Simulation summary

At the rev-vdW-DF2//r²SCAN+rVV10 level, the reaction Sn (adatom) + Ga (top layer) → Sn (top layer) + Ga (adatom) (an adatom's exchange into the top layer) on clean (110)-oriented GaSb surface (1.58 nm² simulation cell) (remark: not checked against measurements) shows an energy change of the reaction of -0.19 eV.

At the harmonic transition-state theory on optB88-vdW//rev-vdW-DF2 level, the reaction Mo((CH3)3CN)2(N(CH3)2)2(NH3)* → Mo((CH3)3CN)2(N(CH3)2)2* + NH3* on Mo/N-terminated β-Mo2N(001) (remark: the same calculation in rev-vdW-DF2 missed its lab check on barriers; the program warned about an electronic state) shows a log₁₀ of the forward rate constant k_f (s⁻¹) at 200 °C of 9.9, a log₁₀ of the forward rate constant k_f (s⁻¹) at 300 °C of 10.7, a log₁₀ of the forward rate constant k_f (s⁻¹) at 400 °C of 11.3 and a base-10 logarithm of the per-site reverse rate constant in s⁻¹ at 300 °C and unit coverages of 0.6.

At the RPBE + dilute-defect thermodynamics level, Hf on the Al site in tetragonal Al3Hf (space group I4/mmm, no. 139) (Al 4d site, D0_22 structure) (remark: not checked against measurements) shows an effective energy of formation of the defect at low temperature, stoichiometric crystal of 1.36 eV.

According to B2GP-PLYP-D3(BJ)//ωB97X-D3(BJ), the gas-phase ion-pair formation e⁻ + MoCl3(OtBu) → MoCl3⁻ + OtBu⁺ (rearranged) + e⁻ (remark: not checked against measurements) has a thermodynamic energy threshold E_thr at 0 K of 7.14 eV.

According to DFT-HSE06, Nb in an interstitial position in Si (total magnetic moment 2 μB for q = +1 and 1 μB for q = 0) (remark: such energies were too low in their lab check) has a classical (Franck-Condon) emission energy for radiative electron capture at charge +1 of 0.47 eV, a vertical photoionization energy for electron emission from charge state 0 of 0.63 eV, a classical (Franck-Condon) emission energy for radiative hole capture at charge 0 of 0.51 eV and an E_abs for hole photoemission to the valence band from q = +1 (vertical) of 0.67 eV.

At the r²SCAN+rVV10 level, a rearranged surface-fluorinated wz-ZnO(10-10) slab bearing F, with a further 2 F substituted for each of 1.5 O atoms per nm² (in-plane supercell area: 1.34 nm2) (remark: a rebuilt layer, which a real surface needn't reach) shows a ⟨q_Bader⟩ before modification, surface Zn sites taking up 1 added F of 1.36 e, a final-state mean Bader charge of surface zinc bonded to 1 added F of 1.41 e, a mean back-bond length before the modification step for surface zinc that takes up 1 added F (only bonds to fluorine and oxygen that remain intact) of 1.994 Å and a ⟨d⟩ after modification (intact back bonds to F and O, surface Zn with 1 added F) of 2.015 Å.

At the transition-state theory on ωB97M-V//r²SCAN+rVV10 level, the reaction [CO2]H* + RuO4 → [CO2]ORuO2(OH)* at a full inhibitor layer of HCOOH (bound by HCOOH + OH* → CHO2* + H2O; 4.1 per nm²) on amorphous SiO2 with 4.1 OH per nm² (1.45 nm² cell, gas at 10 Pa) (remark: not checked against measurements; an unconfirmed saddle; one patch of a glass that a learned potential made; the slab has a lower form; with estimated vibrations) shows a log10 of the net turnover frequency in s⁻¹ at 150 °C, neglecting competing reactions of -5.7, a log10 of the net turnover frequency in s⁻¹ at 250 °C, neglecting competing reactions of -4.6 and a log10 of the net turnover frequency in s⁻¹ at 350 °C, neglecting competing reactions of -3.9.

At the r²SCAN+rVV10 level, a slab model of the orthorhombic Pca21 HfO2 (001) surface (free-standing, 3 cation layers) (P ∥ c, 1×2 cell, 1 O²⁻ moved (P− face → P+ face) per 52 Å²) (remark: not checked against measurements; it may have no barrier to the lower form; only metastable) shows an average bond length in cation layer 1 from the positive polar surface of 2.038 Å, an average bond length in cation layer 2 from the positive polar surface of 2.116 Å and an average bond length in cation layer 3 from the positive polar surface of 2.067 Å.

At the LAK on r²SCAN geometries level, an O atom (bonded to 1 Ga and 3 Zn; 3.42 Å from the defect) at an O vacancy holding one H (charge +1; as H on metal; the missing O was bonded to 1 Ga and 2 Zn; nearest metals Ga at 1.7 Å, Zn at 1.9 Å, Zn at 2.9 Å, Ga at 3.4 Å and Zn at 3.4 Å) in a-In–Ga–Zn–O with cation ratio In:Ga:Zn = 1:1:4 (remark: such values missed their lab check; a learned potential made the glass) shows a ¹⁷O quadrupolar coupling constant C_Q of 3.44 MHz.

At the DFT-HSE06 level, wurtzite Ga0.75Sc0.25N with Al on 8.33% of the cation sites (stress-free, one quasi-random Ga32Sc12Al4N48 cell) (remark: this method missed its lab check) shows a computed band gap E_g (counting any defect levels) of 3.78 eV.

At the DFT-r2SCAN level, interstitial N in beta-Si3N4 (space group P63/m) (charge -1, on the N site with 3 Si at 1.73 to 1.74 Å) (remark: such values missed their lab check; the frozen core may make Si's shifts 10 to 20% too large) shows an initial-state Si 2p core-level shift ΔE_B with respect to the perfect crystal for the atom at 1.7 Å from the defect centre of -0.90 eV, an initial-state Si 2p core-level shift ΔE_B with respect to the perfect crystal for the atom at 1.8 Å from the defect centre of -0.75 eV, an initial-state Si 2p core-level shift ΔE_B with respect to the perfect crystal for the atom at 2.2 Å from the defect centre of -0.38 eV, an initial-state Si 2p core-level shift ΔE_B with respect to the perfect crystal for the atom at 2.6 Å from the defect centre of -0.96 eV, an initial-state Si 2p core-level shift ΔE_B with respect to the perfect crystal for the atom at 2.9 Å from the defect centre of -0.45 eV and an initial-state Si 2p core-level shift ΔE_B with respect to the perfect crystal for the atom at 3.1 Å from the defect centre of -0.52 eV.

At the r²SCAN ΔSCF on r²SCAN+rVV10 geometries level, a C atom (bonded to 2 H, O and C) of intact adsorbed EtOH on bare Al(111) (coverage 0.91 per nm²) (remark: not checked against measurements; the hole is probably overscreened in this small cell) shows a core-level C 1s binding-energy shift (relative to C bonded to 2 H, O and C in gaseous EtOH, after adding the adsorbate-free surface's work function) of -0.86 eV and a final-state (screening) part of the C 1s shift (relative to C bonded to 2 H, O and C in gaseous EtOH, after adding the adsorbate-free surface's work function) of -2.49 eV.

At the RPBE//rev-vdW-DF2 level, the SiF adlayer on the Si-terminated ZrSi2(021) surface (c < a < b) (periodic surface cell of 0.92 square nanometres) (remark: not checked against measurements; the surface itself rearranges) shows an average formation energy ΔE_form per adsorbed species at 12.0 adsorbates/nm², with gaseous HF, SiH4 and H2 as references of -0.64 eV.

According to ωB97M-V/SMD//B3LYP-D4, the first transition state in the aqueous cleavage of the Si-H bond of Si(OSiH3)2(SiH3)-H (a cluster model of silicon's native oxide) by water (3 further explicit waters, in pure water, associative path; at this point: Si-O forms and 2 H transfers) has a Si-H Wiberg bond order (bond to the leaving group) of 0.84, an IAO-derived charge of the silicon center of 1.23 e, a partial charge on the leaving hydrogen from intrinsic atomic orbital analysis of -0.22 e and a bond order (Wiberg) of the nascent Si–O bond of 0.49.

At the r²SCAN-D4//ωB97X-D3(BJ) level, the gas-phase DI channel e⁻ + TiCl3(NCO) → 2e⁻ + TiCl2(NCO)⁺ + Cl (remark: not checked against measurements) shows a thermodynamic energy threshold E_thr at 0 K of 12.60 eV.

At the HSE06 on r²SCAN geometries level, monoclinic Ga2O3 (space group C2/m, no. 12) (β-Ga2O3 type, a > c > b, monoclinic angle 104°, [010] tension, other stress components relaxed) (remark: past the first instability in r2SCAN; on a coarse k-mesh that may miss the band edges) shows a bandgap at the r2SCAN peak stress of 3.26 eV.